DFT results

GGA-PBEsol predicts that Al₆Ga₂N₄Sb₃As (Cm, No. 8) has a ΔEf of -0.4 eV per atom.

LDA gives Zn3Hg3Se5Te (P3m1) a ΔEf of -0.3 eV per atom.

MS0 gives GaIn₄P₃As₂ (Imm2, No. 44) (remark: doubtful: it includes the strain energy of another functional's geometry) a ΔEf of -0.3 eV per atom.

r²SCAN predicts that Al₂Fe₃ (Fdd2, No. 43) (remark: doubtful: it includes the strain energy of another functional's geometry) has a ΔEf of -0.2 eV per atom.

HSE predicts that Al₆NiIrCu₄ (P4mm, No. 99) (remark: doubtful: it includes the strain energy of another functional's geometry) has a ΔEf of -0.4 eV per atom.

AM05 gives In₂AgAu₂Pd₃ (R3m, No. 160) (remark: doubtful: it includes the strain energy of another functional's geometry) a ΔEf of -0.3 eV per atom.

vdW-DF2 gives BaSr3Au4Sn4 (C2/m) a ΔEf of -0.7 eV per atom.

vdW-DF predicts that Hf2TiGeO8 (Cmmm) has a ΔEf of -3.0 eV per atom.

GGA-PBEsol predicts that HfZrN2 (P-6m2) (started as P3m1) has a ΔEf of -1.9 eV per atom.

HSE gives Cu₂InSb (P2₁/m, No. 11) (remark: doubtful: it includes the strain energy of another functional's geometry) a ΔEf of 0.0 eV per atom.

r²SCAN gives Zr2TiCo3Cu6 (Cmcm) a ΔEf of -0.1 eV per atom.

LDA predicts that InMn (P4/mmm, No. 123) (remark: doubtful: it includes the strain energy of another functional's geometry) has a ΔEf of 0.5 eV per atom.

r²SCAN gives TlBa₂SbO₆ (R-3, No. 148) a ΔEf of -2.1 eV per atom.

rev-vdW-DF2 predicts that C₉Cl₅N (P-1, No. 2) (remark: doubtful: it includes the strain energy of another functional's geometry) has a ΔEf of 0.2 eV per atom.

PET-OMat-S (machine-learned potential) predicts that Tl₂Fe (I4₁/amd, No. 141) has a ΔEf of 0.5 eV per atom.

GGA-PBEsol gives AuPt₆Fe (P4/mmm, No. 123) a ΔEf of -0.1 eV per atom.

AM05 predicts that ZrTi₅MoN₇ (R3m, No. 160) (remark: doubtful: it includes the strain energy of another functional's geometry) has a ΔEf of -1.6 eV per atom.

HSE predicts that VTi₃SiC₂ (Cmcm, No. 63) has a ΔEf of -0.9 eV per atom.

WC gives ZrMnGaC (P-6m2) (remark: doubtful: it includes the strain energy of another functional's geometry) a ΔEf of -0.4 eV per atom.

RPA@r2SCAN gives Ir₂TaMg (Fm-3m, No. 225) a ΔEf of -0.6 eV per atom.

HSE predicts that CdNiMg₂ (Fm-3m, No. 225) has a ΔEf of -0.1 eV per atom.

GGA-PBEsol predicts that IrNi7 (Fm-3m) has a ΔEf of 0.0 eV per atom.

PET-MAD-S 1.6 (machine-learned potential) predicts that GaHg₂AgS₄ (I-42m, No. 121) has a ΔEf of -0.4 eV per atom.

N12 gives Nb₂Hf₃C₃N₂ (I4/mmm, No. 139) a ΔEf of -1.1 eV per atom.